Calculations on KSr3PtO6 (R-3c) with r²SCAN yield a density of states at the Fermi level with spin-orbit coupling of 0.35 per eV per atom.
Calculations on HgLi3 (Fm-3m) with r²SCAN yield a density of states at the Fermi level with spin-orbit coupling of 0.40 per eV per atom.
Calculations on Nb4W3 (Cm) with r²SCAN yield a density of states at the Fermi level with spin-orbit coupling of 0.76 per eV per atom and a cohesion energy calculated with SO coupling of 6.91 eV atom⁻¹.
Calculations on La4PSe2Te (P2/m) with r2SCAN+rVV10 yield a density of states at the Fermi level with spin-orbit coupling of 0.46 per eV per atom.
Calculations on HfTi5Zn6 (Immm) with r²SCAN yield a density of states at the Fermi level with spin-orbit coupling of 0.27 per eV per atom and a cohesion energy calculated with SO coupling of 3.40 eV atom⁻¹.
Calculations on Ir3RhSi4Y2 (P-4m2) with r²SCAN yield a density of states at the Fermi level with spin-orbit coupling of 0.37 per eV per atom and a cohesion energy calculated with SO coupling of 6.29 eV atom⁻¹.
Calculations on AuC2SSc4 (P-6m2) with r²SCAN yield a density of states at the Fermi level with spin-orbit coupling of 0.32 per eV per atom.
With r²SCAN, we obtain for La3Pt4Sb4 (Immm) a density of states at the Fermi level with spin-orbit coupling of 0.31 per eV per atom.
With r2SCAN+rVV10, we obtain for BiSn3 (Fm-3m) a density of states at the Fermi level with spin-orbit coupling of 0.53 per eV per atom.
Calculations on Br8Co2KPb (R-3) with r2SCAN+U+rVV10 yield a density of states at the Fermi level with spin-orbit coupling of 0.64 per eV per atom.
With r²SCAN, we obtain for BRh3U (Pm-3m) a density of states at the Fermi level with spin-orbit coupling of 0.81 per eV per atom.
Calculations on Ta3C2 (P-3m1) with r²SCAN yield a density of states at the Fermi level with spin-orbit coupling of 0.24 per eV per atom and a cohesion energy calculated with SO coupling of 8.24 eV atom⁻¹.
With r²SCAN, we obtain for Au5PtSc6 (Immm) a density of states at the Fermi level with spin-orbit coupling of 0.66 per eV per atom.
With r²SCAN, we obtain for IrMgRhTa (F-43m) a density of states at the Fermi level with spin-orbit coupling of 0.73 per eV per atom and a cohesion energy calculated with SO coupling of 5.86 eV atom⁻¹.
Calculations on Ge2PtSrZn (I-4m2) with r²SCAN yield a density of states at the Fermi level with spin-orbit coupling of 0.34 per eV per atom.
Calculations on CoPt (I4_1/amd) with r²SCAN yield a density of states at the Fermi level with spin-orbit coupling of 0.69 per eV per atom and a cohesion energy calculated with SO coupling of 4.97 eV atom⁻¹.
Calculations on Pd9TaZn2 (P4/mmm) with r²SCAN yield a density of states at the Fermi level with spin-orbit coupling of 0.67 per eV per atom.
With r²SCAN, we obtain for AuLaSi3Sr (Fmmm) a density of states at the Fermi level with spin-orbit coupling of 0.42 per eV per atom.
Calculations on AgSbSn2Te4 (P2/m) with r2SCAN+rVV10 yield a density of states at the Fermi level with spin-orbit coupling of 0.19 per eV per atom.
Calculations on FeIr5 (P-62m) with r²SCAN yield a density of states at the Fermi level with spin-orbit coupling of 0.95 per eV per atom and a cohesion energy calculated with SO coupling of 6.11 eV atom⁻¹.
Calculations on Rb5ZnO2Te (P4/mmm) with r2SCAN+rVV10 yield a density of states at the Fermi level with spin-orbit coupling of 0.10 per eV per atom.
With r²SCAN, we obtain for IrMg4Pt2 (R-3m) a density of states at the Fermi level with spin-orbit coupling of 0.29 per eV per atom and a cohesion energy calculated with SO coupling of 3.95 eV atom⁻¹.
Calculations on P2SbSe3Y6 (C2/m) with r²SCAN yield a density of states at the Fermi level with spin-orbit coupling of 0.31 per eV per atom.
Calculations on ScHf4Co5 (P4/mmm) with r²SCAN yield a density of states at the Fermi level with spin-orbit coupling of 0.36 per eV per atom and a cohesion energy calculated with SO coupling of 5.54 eV atom⁻¹.
Calculations on Be3NbPt4 (P4/mmm) with r²SCAN yield a density of states at the Fermi level with spin-orbit coupling of 0.26 per eV per atom and a cohesion energy calculated with SO coupling of 5.56 eV atom⁻¹.
With r²SCAN, we obtain for AuGeLa2 (P2_1/m) a density of states at the Fermi level with spin-orbit coupling of 0.75 per eV per atom.
With r²SCAN, we obtain for PtScSi3 (P2/m) a density of states at the Fermi level with spin-orbit coupling of 0.25 per eV per atom and a cohesion energy calculated with SO coupling of 5.31 eV atom⁻¹.
With r²SCAN, we obtain for VNiPt2 (P4/mmm) a density of states at the Fermi level with spin-orbit coupling of 0.83 per eV per atom and a cohesion energy calculated with SO coupling of 5.32 eV atom⁻¹.
With r²SCAN, we obtain for ClF8Pa2 (C2/m) a density of states at the Fermi level with spin-orbit coupling of 0.53 per eV per atom.
With r²SCAN, we obtain for Ag15Mg4Sn (P4/mmm) a density of states at the Fermi level with spin-orbit coupling of 0.33 per eV per atom.
With r²SCAN, we obtain for CoRh2Sn (I4/mmm) a density of states at the Fermi level with spin-orbit coupling of 0.33 per eV per atom.
With r2SCAN+rVV10, we obtain for CrMo2Te2Se4 (Pc) a density of states at the Fermi level with spin-orbit coupling of 0.06 per eV per atom.